Simulation summary

Q: What does AM05 give for the (11-20) surface plane of gallium monoselenide [P6_3/mmc] (5.8 Å film)?
A: The electronic density of states near the Fermi level (within about 0.4 eV) is 0.312 states/eV per atom.

Task: estimate the r2SCAN+rVV10 result for the (100) surface of Mg4CdS5 [I-4m2] (8.1 Å film) (remark: doubtful: it includes the strain energy of another functional's geometry).
Answer: surface energy per unit area 0.72 J m⁻²

Task: estimate the r²SCAN result for NiCoHfSi2 [I-4m2].
Answer: electronic density of states near the Fermi level (within about 0.2 eV) 0.374 states/eV per atom, spin polarization around the Fermi energy 4.50 % and maximum atom-resolved spin moment 0.916 μB

Q: What does EAM (force field) give for Fe3Co3PdPt2Ni3 [Pm]?
A: The mean atomic volume is 11.9 Å³/atom.

Task: estimate the r²SCAN result for the (11-20) surface plane of sodium yttrium sulfide [R-3m] (8.0 Å film).
Answer: E_vac − E_CBM 2.36 eV

Task: estimate the GGA-PBE result for P incorporated on the O sublattice (PO) in HCaOCl [P6_3mc] (12.5% P).
Answer: total magnetic moment per cell 1 μB and maximum atom-resolved spin moment 0.350 μB

Q: What does GGA-PBEsol give for Ga2In2As3N [Fmm2]?
A: The ΔH_mix relative to InGaAs2 (P-4m2) and InGaN2 (P-4m2) is 87.54 meV per atom.

Q: What does SevenNet-0 (machine-learned potential) give for TiNbCN [R3m]?
A: The mean atomic volume is 10.6 Å³/atom.

Q: What does GGA-PBE give for a sheet of Bi6Se2STe6?
A: The E_vac − E_CBM is 3.73 eV.

Task: estimate the r²SCAN result for a sheet of GaAl3TeSeS2.
Answer: calculated band gap 1.57 eV

Q: What does r²SCAN give for the (101) surface plane of Th3Ge2 [P4/mbm] (3.6 Å film)?
A: The surface energy per unit area is 1.53 J m⁻².

Task: estimate the optB88-vdW result for a sheet of NbWSe4 [Cm] (2 layers).
Answer: electronic density of states near the Fermi level (within about 0.2 eV) 0.562 states/eV per atom

Q: What does PET-OMat-S (machine-learned potential) give for YGdSb2 [R-3m] (remark: without LO-TO splitting)?
A: The highest Γ-point phonon frequency is 160 1/cm.

Q: What does vdW-DF-C09 give for Si5C3Ge2 [Cm]?
A: The electronic density of states near the Fermi level (within about 0.4 eV) is 0.152 states/eV per atom.

Task: estimate the GGA-PBEsol result for In2Sc3YN6 [Pmm2].
Answer: me* 0.39 m0

Task: estimate the PBE+D3(BJ)+SOC result for the (10-10) surface plane of wurtzite gallium monophosphide [P6_3mc] (13.4 Å film).
Answer: VBM depth below vacuum 5.26 eV
In experiments on GaP (F-43m), the ionisation energy is 6 eV (approximate).

Task: estimate the GGA-PBEsol result for the (010) surface plane of Al5Cu3Ir [Imm2] (13.0 Å film).
Answer: WF 4.55 eV

Q: What does Stillinger-Weber (force field) give for Cd4SSeTe2 [Cm]?
A: The Hill-averaged shear modulus GH is 25.25 GPa, the aggregate Young's modulus Y (VRH) is 64.48 GPa, the Poisson's ratio (Hill) is 0.277, the longitudinal sound speed in the polycrystalline material is 3.803 km s⁻¹, the isotropic aggregate VS is 2.112 km s⁻¹ and the Debye temperature derived from elastic moduli is 225.6 K.

Task: estimate the GGA-PBEsol result for the (100) surface plane of khatyrkite (CuAl2) (9.0 Å film) (remark: doubtful).
Answer: electronic density of states near the Fermi level (within about 0.2 eV) 0.388 states/eV per atom

Q: What does GGA-PBE give for the (110) surface plane of Ni2Fe [I4/mmm] (7.1 Å film)?
A: The magnetic moment per atom is 1.38 μB/atom.

Q: What does r²SCAN give for a neutral vacancy on the As sublattice (VAs) in ordered Li3Sb0.5As0.5 [R-3m] (32-atom cell, from the pure elements) (remark: doubtful: it includes the strain energy of another functional's geometry)?
A: The ΔEf is 4.24 eV.

Q: What does GGA-PBE give for the (110) surface plane of B2 AlIr (6.3 Å film)?
A: The WF is 4.89 eV.

Q: What does r²SCAN give for the (100) surface plane of GaB2As3 [Imm2] (5.4 Å film)?
A: The E_vac − E_CBM is 5.32 eV.

Task: estimate the LAK result for the (001) surface of RuPtGeSi [P21] (14.8 Å film).
Answer: WF 4.35 eV

Task: estimate the r2SCAN+D3(BJ) result for ordered Cd0.5Zn0.5Cl2 [C2/m] (remark: doubtful).
Answer: direction-averaged hole mass mh (harmonic mean) 1.516 m0

Task: estimate the GGA-PBE result for Sn substituting for Zr (site 2 of 2) in Zr3MoN4 [P-6m2] (1 in 12).
Answer: electronic density of states near the Fermi level (within about 0.4 eV) 0.595 states/eV per atom

Task: estimate the LDA result for a neutral Ag-on-Au antisite in AuAg3 [Cmmm] (32-atom cell) (remark: doubtful).
Answer: electronic density of states near the Fermi level (within about 0.4 eV) 0.252 states/eV per atom

Q: What does TPSS give for a neutral vacancy on the W sublattice (VW) (site 2 of 2) in ordered W0.75Mo0.25S2 [P-6m2] (36-atom cell, from the pure elements) (remark: doubtful: it includes the strain energy of another functional's geometry)?
A: The ΔEf is 5.76 eV.

Q: What does r²SCAN give for In5Sb3 [I4/mmm]?
A: The electronic density of states near the Fermi level (within about 0.4 eV) is 0.449 states/eV per atom.

Task: estimate the HSE06@PBE result for lead monoselenide [Cmcm].
Answer: calculated band gap 1.15 eV
In experiments on PbSe (cubic, Fm-3m), the band gap is 0.28 eV.

Task: estimate the GGA-PBEsol result for KLaZrTiO6 [I-4] (remark: doubtful: the cell and its end members may not have kept one structure).
Answer: ΔH_mix relative to KLaZr2O6 (I-42m) and KLaTi2O6 (I-42m) 9.932 meV per atom

Q: What does HSE give for vanadium incorporated on the Ti sublattice in tausonite (strontium titanium trioxide) (25% V)?
A: The calculated maximum bandgap in the neighbourhood of the Fermi energy is 2.059 eV, the calculated gap between the highest occupied and lowest unoccupied levels is 0.000 eV, the total magnetic moment per cell is 1 μB and the maximum atom-resolved spin moment is 0.856 μB.
As measured, undoped SrTiO3 (Pm-3m) has a band gap of 3.2 eV (298 K).